1. regular O atom near the interface of SiO2 on Si0.5Ge0.5(001) strained to Si, 0.1 Å into the Si0.5Ge0.5 from interface 2, total charge +1, reaction: H in a bond of the channel → H on the interface's O: HSE06 (remark: one path at one site in one model; not checked against measurements) reaction energy (final less initial state) -0.04 eV
2. solid Fe(C8H13SeSi)(C5H5) (C8H13SeSi has SMILES C[Si](C)(C)[Se]c1ccc[cH-]1), molecular crystal, orthorhombic, sp. gr. Pnma, 4 f.u. per unit cell: rev-vdW-DF2 (remark: this method missed its lab check on differences between like compounds; this functional's sublimation energies depend on the pseudopotentials) static sublimation energy (no vibrations) 113.4 kJ/mol, sublimation enthalpy at 298 K 108.4 kJ/mol, energy to separate the crystal into unrelaxed molecules 115.7 kJ/mol, energy change of a free molecule on relaxing from its shape in the crystal -2.3 kJ/mol
3. monoclinic O<sub>2</sub>Zr (P2<sub>1</sub>/c, No. 14), Ir substitutional on Zr, charge +3, spin 2, about C1 symmetry, nucleus: O with 1 Ir at 1.88 Å and 2 Zr at 2.26 to 2.48 Å, 1.88 Å from the atom with the most spin: r2SCAN on HSE06 geometries quadrupole coupling eQVzz/h of ¹⁷O -4.57 MHz, net spin on the atom (in its Voronoi cell) 0.399 electrons
4. gas-phase dissociative ionization e⁻ + P(NH2)(NHtBu)2 → P(NHtBu)2 + NH2⁺ + 2 e⁻: r2SCAN-D4//ωB97X-D3(BJ) (remark: not checked against measurements) thermochemical threshold energy at 0 K 14.23 eV
5. bis(cyclopentadienyl)magnesium adsorbed on a bare Ta(110) slab, molecular adsorption, coverage 0.81 nm⁻²: r2SCAN+rVV10 (remark: partly dissociated, with a bond stretched by over 18%; at best metastable, as a reacted form is lower in r2SCAN+rVV10) deformation energy of the surface 0.96 eV, deformation energy of the adsorbate 9.41 eV, interaction energy of the deformed adsorbate and surface -14.56 eV, nonlocal dispersion term of the adsorption energy -1.05 eV
6. V_O+NH near the interface of amorphous SiO<sub>2</sub> on amorphous InGaZnO<sub>4</sub>, depth in a-InGaZnO<sub>4</sub> = 2.2 Å, relative to interface 1: HSE06 (remark: one site in one model; the passivant doesn't stay bonded at the defect; the defect moves or rebonds away from this site; this method missed its lab check) isotropic N-14 hyperfine coupling of the atom with the most spin (charge state +4) 24.3 MHz
7. interstitial carbon close to the interface of SiO<sub>2</sub> with the (11-20) face of 4H-SiC, 0.7 Å into the amorphous SiO2 from interface 2, bonded to 1 C + 1 O at charge +2, bonded to 1 C + 1 O + 1 Si at charge -2: r2SCAN (remark: one site in one model; a metastable level in HSE06; the same calculation in HSE06 missed its lab check) transition level above valence band of 4H-SiC (+2/+1) 1.23 eV, transition level above valence band of 4H-SiC (+1/0) 0.04 eV
8. HfO<sub>2</sub> (amorphous, surface OH: 6.7 nm⁻²), band of the Hf-O stretch of OH bonded to two Hf (the higher in wavenumber of 2 such; 2 modes per cell) at the reacting site after the step O-HfCl3* + H2O → O-HfCl2(OH)* + HCl (earlier: HfCl4 binds at O-H and loses Cl as HCl), lateral cell size 1.2 nm²: rev-vdW-DF2 (remark: not checked against measurements; one small patch, and a learned potential made the glass; the product may have lower forms; less sure, as it couples to atoms that were held) infrared intensity (per cell, field normal to the surface) 20 km/mol
9. the first transition state in the aqueous cleavage of the Si-C bond of Si(OH)3-CH3 (a cluster model of a low-k organosilicate) by HF2⁻, no further explicit waters, etchant at 1 mol/L, associative path; at this point: Si-F forms: ωB97M-V/SMD//B3LYP-D4 Si-C Wiberg bond order (bond to the leaving group) 0.79, intrinsic atomic orbital charge on the central Si 1.82 e, intrinsic atomic orbital charge on the leaving C -0.93 e, Si-F Wiberg bond order (forming bond) 0.17
10. platinum interstitial in amorphous Ru<sub>46</sub>W<sub>28</sub>N<sub>26</sub>, seeded in the largest open-volume sites and relaxed, site-averaged: r2SCAN (remark: a learned potential made the glass) Bader charge of Pt (at rest) -0.52 e, Bader volume of Pt (at rest) 18.4 Å³, magnetic moment of Pt (at rest) 0 μB, distance from Pt to its nearest atom (at rest) 2.35 Å
11. metathesis reaction SiH<sub>2</sub>ClCH<sub>3</sub> + AlH<sub>3</sub> → SiH<sub>3</sub>Cl + AlH<sub>2</sub>(CH<sub>3</sub>) in the gas phase: CCSD(T)//ωB97X-D3(BJ) (remark: not checked against measurements) activation enthalpy at 298 K (from separated reactants, singlet path) 81.3 kJ/mol
12. initially clean monoclinic WO<sub>3</sub>(001) with 2.8 × 10¹⁴ O atoms per cm² replaced, each by 2 Br atoms, reaction O(surface) + 2 HBr(g) → 2 Br(surface) + H2O(g), lateral cell area of 1.08 nm²: r2SCAN+rVV10 (remark: not checked against measurements) mean reaction energy (from zero up to this coverage) -0.78 eV, mean reaction energy (from 1.8 per nm² up to this coverage) -0.81 eV
13. surface reaction AlCl3* → AlCl2* + Cl* over η2-CuAl(001) (Al/Cu termination, b < c < a setting): harmonic transition-state theory on RPBE//rev-vdW-DF2 log10 of the forward rate constant in s⁻¹ (200 °C) 5.0, log10 of the forward rate constant in s⁻¹ (300 °C) 6.4, log10 of the forward rate constant in s⁻¹ (400 °C) 7.3, log10 of the backward rate constant in s⁻¹ (300 °C, per site at unit coverages) 8.4, log10 of the reaction probability per collision from the gas (300 °C) 0.0
14. bare Rh(111), ordered monolayer of the carboxylic acid C7H5F9O2 (R-COOH → RCOO* + ½ H2, R = 1H,1H,2H,2H-perfluorohexyl), 2.68 molecules per nm², 1 per cell: rev-vdW-DF2 (remark: this kind of calculation missed its lab check; such changes were mostly too negative) change in work function on coating -0.50 eV
15. regular Si-Si bond with added NH near the interface of SiO2 on Si0.75Ge0.25(001) strained to Si, distance from interface 1 into the Si<sub>0.75</sub>Ge<sub>0.25</sub>: 1.6 Å: HSE06 (remark: one site in one model; a lower structure may be missing; not checked against measurements) binding energy (positive if bound) relative to a free NH radical (charge 0 before and after) 4.65 eV, binding energy (positive if bound) relative to a free NH radical (Fermi level at the VBM of Si0.75Ge0.25) 4.65 eV, binding energy (positive if bound) relative to a free NH radical (Fermi level at mid-gap of Si0.75Ge0.25) 4.65 eV, binding energy (positive if bound) relative to a free NH radical (Fermi level at the CBM of Si0.75Ge0.25) 4.65 eV
16. gaseous Hf(OMe)3(OSiMe3), name: trimethoxo(trimethylsiloxo)hafnium: binary-encounter-Bethe (BEB) theory on Hartree-Fock orbitals with an ωB97M-V threshold (remark: not checked against measurements) electron-impact ionization rate coefficient (Maxwellian electrons, kT = 2 eV) 4.9e-16 m³/s, electron-impact ionization rate coefficient (Maxwellian electrons, kT = 3 eV) 4.4e-15 m³/s, electron-impact ionization rate coefficient (Maxwellian electrons, kT = 5 eV) 3.2e-14 m³/s, electron-impact ionization rate coefficient (Maxwellian electrons, kT = 10 eV) 1.8e-13 m³/s
17. α-cristobalite SiO<sub>2</sub>(101) with a single-silanol density of 4.9 nm⁻², reaction O-Al(NMe2)2* + NH3 → O-Al(NH2)(NMe2)* + HNMe2 (co-reactant's ligand exchange; following O-H* + Al(NMe2)3 → O-Al(NMe2)2* + HNMe2; the grafted Al is bonded to one O and one OH of the surface), periodic cell with a 1.63 nm² cross section: rev-vdW-DF2//r2SCAN+rVV10 (remark: r2SCAN+rVV10 missed its lab check on barriers; a higher saddle may lie on the way; the saddle covers only a later part of the step) activation barrier (from the adsorbed state) -0.01 eV, transition-state energy (relative to the separated reactants) -0.86 eV
18. 3.0×10²¹ cm⁻³ Tl-doped SiC (polytype 4H, P63mc, C-site dopant fraction 6.25%), neutral dopants repeated periodically, hexagonal (h) site with 4 Si neighbors, r2SCAN lattice constants of the undoped host, site symmetry 3m: r2SCAN (remark: not checked against measurements; the structure may be peculiar to so small a cell; another form is close in energy, and other methods may prefer it) mean nearest-neighbor distance of Tl 2.361 Å, shortest nearest-neighbor distance of Tl 2.302 Å, longest nearest-neighbor distance of Tl 2.380 Å, displacement of Tl from the lattice site 0.02 Å, mean nearest-neighbor distance of the replaced atom in the undoped host 1.886 Å, mean linear lattice strain if the cell were freed 2.246 %
19. formation of Rh(CO)<sub>2</sub> and GeH<sub>3</sub>Cl from RhCl(CO)<sub>2</sub> and GeH<sub>3</sub> via gas-phase abstraction: ωB97M-V//ωB97X-D3(BJ) (remark: this method missed its lab check on transition metals' reaction enthalpies) reaction enthalpy at 298 K -56.2 kJ/mol, Gibbs energy of reaction at 100 °C and 1 bar -53.3 kJ/mol, Gibbs energy of reaction at 200 °C and 1 bar -52.4 kJ/mol, Gibbs energy of reaction at 300 °C and 1 bar -51.5 kJ/mol, Gibbs energy of reaction at 400 °C and 1 bar -50.6 kJ/mol
20. non-crystalline In-Ga oxide of metal composition In:Ga = 3:1, Ga atom (bonded to 4 O at 1.82 to 1.90 Å), pristine structure from quench run 7: r2SCAN (remark: such values missed their lab check; a learned potential made the glass) quadrupole coupling C_Q of ⁷¹Ga 14.4 MHz, field-gradient asymmetry η 0.86
21. wurtzite AlN (P63mc), C on N's site next to Ti on Al's site, charge +1, spin 1/2, about C3v symmetry, nucleus: N with 4 Al at 1.89 to 1.93 Å, 5.04 Å from the atom with the most spin: r2SCAN on HSE06 geometries (remark: in a test radical the isotropic part was over 25% off the all-electron value) isotropic ¹⁴N hyperfine coupling a 0.35 MHz, axial ¹⁴N hyperfine coupling b (A∥ = a + 2b) 0.38 MHz
22. C (Fd-3m, No. 227), substitutional V on the C site at the (111) intrinsic stacking fault, charge state +1, relative to its bulk site: HSE06 on r2SCAN geometries (VASP) (remark: not checked against measurements; a lower structure may be missing) site energy (0.3 Å from the fault's middle, in hexagonal stacking) -0.465 eV, site energy (1.8 Å from the fault's middle, in hexagonal stacking) 0.182 eV
23. oxygen vacancy with 2 incorporated hydrogen atoms near the interface of amorphous HfO<sub>2</sub> on amorphous InGa<sub>3</sub>Zn<sub>2</sub>O<sub>8</sub>, depth in a-InGa<sub>3</sub>Zn<sub>2</sub>O<sub>8</sub> = 1.4 Å, relative to interface 1: HISS (remark: one site in one model; one charge is only metastable; the passivant doesn't stay bonded at the defect; includes a wider rearrangement of the stack; the same calculation in HSE06 missed its lab check) transition level above valence band of amorphous InGa3Zn2O8 (+4/+3) 6.48 eV
24. bare θ-TaN(0001), ending in Ta, ordered monolayer of the carboxylic acid C19H38O2 (R-COOH → RCOO* + ½ H2, R = octadecyl): BEEF-vdW on rev-vdW-DF2 geometries (remark: not checked against measurements; the uncoated surface has a lower, rebuilt form; a small difference, which magnifies errors; at one density or more, a carboxylate has bent over, and binds through its carbon too) reaction energy per added molecule (on going from 4.48 to 5.38 per nm², negative if favourable) -1.0 eV
25. CHCCC* dissociation to CCCC* + H* on the RuAl(110) surface exposing both Al and Ru: harmonic transition-state theory on RPBE//rev-vdW-DF2 log10 of the forward rate constant in s⁻¹ (200 °C) 7.0, log10 of the forward rate constant in s⁻¹ (300 °C) 8.2, log10 of the forward rate constant in s⁻¹ (400 °C) 8.9, log10 of the backward rate constant in s⁻¹ (300 °C, per site at unit coverages) 7.3
26. HfO<sub>4</sub>Zr (Pc, No. 7), Ta–Y defect pair (Ta<sub>Hf</sub>–Y<sub>Zr</sub>), polar orthorhombic phase, Hf and Zr in alternate (001) planes, charge 0, atom: O with 1 Ta at 1.96 Å, 1 Zr at 2.16 Å and 1 Y at 2.19 Å, 2.0 Å from the defect: r2SCAN Bader charge of O (ground state) -1.28 e, change in the Bader charge of O (from the perfect crystal) 0.04 e
27. the transition state of the gas-phase protolysis InCl2I + HI → InClI2 + HCl, singlet path: ωB97X-D3(BJ) H-Cl distance (forming bond) 1.74 Å, H-Cl Mayer bond order (forming bond) 0.30
28. a shorted capacitor of wurtzite Ga0.67Sc0.33N (0001) between Zr-ended ZrB2(0001) electrodes, 8 cation planes thick, ordered alloy with zigzag chains of the rarer cation, AlB2-type ZrB2 strained to fit the film, single domain: PBEsol on r2SCAN+rVV10 geometries (remark: the same calculation in HSE06 missed its lab check; an interface reacted; carriers spilled into the film in r2SCAN+rVV10, so barriers and fields reflect a pinned band edge, not the interface) electron barrier (interface that the polarization points away from) -0.32 eV, electron barrier (interface that the polarization points toward) 1.40 eV, hole barrier (interface that the polarization points away from) 3.36 eV, hole barrier (interface that the polarization points toward) 1.65 eV
29. non-crystalline Ga-Zn oxide of metal composition Ga:Zn = 1:5, O atom (bonded to 1 Ga and 3 Zn; 2.94 Å from the defect) at interstitial H (charge -1; as a hydroxyl; nearest metals Zn at 2.5 Å, Zn at 2.6 Å, Zn at 2.7 Å, Zn at 2.8 Å and Zn at 2.9 Å): r2SCAN (remark: such values missed their lab check; a learned potential made the glass; metals trap two of the electrons, and in HSE06 such forms are almost never as stable as charge +1; includes a lasting rearrangement of the glass) quadrupole coupling C_Q of ¹⁷O -3.14 MHz, field-gradient asymmetry η 0.24
30. 3C-CSi, B–vacancy defect pair (B<sub>Si</sub>–V<sub>Si</sub>), charge-state-specific ground-state geometry: r2SCAN (remark: the spin is unsure; the pair may not be bound; not checked against measurements) lowest principal value of the elastic dipole (positive if it expands the crystal) (charge -2, Fermi level at the valence band top) -7.3 eV, middle principal value of the elastic dipole (positive if it expands the crystal) (charge -2, Fermi level at the valence band top) -5.4 eV, highest principal value of the elastic dipole (positive if it expands the crystal) (charge -2, Fermi level at the valence band top) -1.5 eV
31. non-crystalline Ga-Zn oxide of metal composition Ga:Zn = 1:2, Zn atom (bonded to 4 O at 1.88 to 2.26 Å), pristine structure from quench run 5: r2SCAN (remark: such values missed their lab check; a learned potential made the glass) quadrupole coupling C_Q of ⁶⁷Zn 37.2 MHz, field-gradient asymmetry η 0.27
32. rutile (O<sub>2</sub>Ti), Ir substitutional on Ti, total magnetic moment 2 μB for q = +3 and 3 μB for q = +2: r2SCAN (remark: the spin is unsure; depends on the cell's size; such values missed their lab check) effective phonon energy (charge +3, along the +3/+2 configuration coordinate) 49 meV, relaxation energy (charge +2, from the geometry of charge +3) 0.52 eV, Huang Rhys factor (charge +2, from the geometry of charge +3) 7.7, effective phonon energy (charge +2, along the +3/+2 configuration coordinate) 52 meV, emission width at 0 K (electron capture at charge +3) 0.46 eV